We ran r2SCAN+rVV10 on rubidium platinum phosphide (RbPtP) [P-6m2, hexagonal] and found that its Re εr at 633 nm wavelength is -9.1 and its imaginary part of the dielectric function at 633 nm is 6.9. When copper mercury gallium selenide (CuHg2GaSe4) [I-42m, tetragonal] is calculated with r2SCAN+rVV10, the Re εr at 633 nm wavelength is 10 and the imaginary part of the dielectric function at 633 nm is 9.3. When the La-Ni-Pd compound La2NiPd [P2_1/m, monoclinic] is calculated with r2SCAN meta-GGA, the Re εr at 633 nm wavelength is -2.4 and the imaginary part of the dielectric function at 633 nm is 21. We ran r2SCAN meta-GGA on the Ca-Zn-Sn compound Ca3Zn8Sn3 [Immm, orthorhombic] and found that its Re εr at 633 nm wavelength is -9.7 and its imaginary part of the dielectric function at 633 nm is 22. We ran r2SCAN meta-GGA on the Ta-Co-Zn compound Ta2Co2Zn [P4/mbm, tetragonal] and found that its Re εr at 633 nm wavelength is 11 and its imaginary part of the dielectric function at 633 nm is 23. We ran r2SCAN meta-GGA on CuAgIn [Pnma] and found that its Re εr at 633 nm wavelength is -18 and its imaginary part of the dielectric function at 633 nm is 23. We ran r2SCAN meta-GGA on the La-Sc compound La3Sc [I4/mmm, tetragonal] and found that its Re εr at 633 nm wavelength is -16 and its imaginary part of the dielectric function at 633 nm is 23. When silver indium selenide (AgIn2Se4) [P-42m, tetragonal] is calculated with r2SCAN+rVV10, the Re εr at 633 nm wavelength is 4.7 and the imaginary part of the dielectric function at 633 nm is 1.1. We ran r2SCAN meta-GGA on indium titanium nitride (InTi3N2) [P6_3/mmc, hexagonal] and found that its Re εr at 633 nm wavelength is -5.4 and its imaginary part of the dielectric function at 633 nm is 25. We ran r2SCAN meta-GGA on magnesium titanium nitride (MgTi3N) [Cmcm, orthorhombic] and found that its Re εr at 633 nm wavelength is -1.4 and its imaginary part of the dielectric function at 633 nm is 20. We ran r2SCAN meta-GGA on the Nb-Ga-Sn compound Nb5GaSn2 [I4/mcm, tetragonal] and found that its Re εr at 633 nm wavelength is 2.9 and its imaginary part of the dielectric function at 633 nm is 22. We ran r2SCAN meta-GGA on the Ca-Ni-Cu compound Ca2NiCu2 [Immm, orthorhombic] and found that its Re εr at 633 nm wavelength is -8.2 and its imaginary part of the dielectric function at 633 nm is 13.